| Crystal | Space group | System | Method | Result |
|---|---|---|---|---|
| Pd4Sn(001) | I4/m | sites: 1 | RPA, on RPBE's structures | adsorption energy of H in the RPA -0.37 eV; adsorption energy of S in the RPA -1.84 eV; adsorption energy of H less that of S in the RPA 1.47 eV |
| NiAs-type platinum monobismuthide(11-20) | P63/mmc | sites: 2 | RPA, on RPBE's structures | adsorption energy of H in the RPA -0.30 eV; adsorption energy of CO in the RPA -0.74 eV; adsorption energy of H less that of CO in the RPA 0.44 eV |
| L10 PtZn(101) | P4/mmm | sites: 1 | RPA, on RPBE's structures | adsorption energy of H in the RPA -0.42 eV |
| PtZn3(112) | I4/mmm | sites: 1 | RPA, on RPBE's structures | adsorption energy of H in the RPA -0.20 eV |
| NiPt2Si6(010) | Immm | sites: 2 | RPA, on RPBE's structures | adsorption energy of H in the RPA 0.23 eV; adsorption energy of CO in the RPA -0.42 eV; adsorption energy of H less that of CO in the RPA 0.65 eV |
| Ti2ON | R-3m | (10-14) surface, sites: 1 | RPA, on RPBE's structures | adsorption energy of H in the RPA -0.25 eV |
| hexagonal PtSn(10-10) | - | sites: 2 | RPA, on RPBE's structures | adsorption energy of H in the RPA -0.09 eV; adsorption energy of CO in the RPA -0.07 eV; adsorption energy of H less that of CO in the RPA -0.03 eV |
| Hf4Ge2N3 | P-3m1 | (0001) surface, sites: 1 | RPA, on RPBE's structures | adsorption energy of H in the RPA -0.19 eV; adsorption energy of OH in the RPA -0.14 eV; adsorption energy of H less that of OH in the RPA -0.05 eV |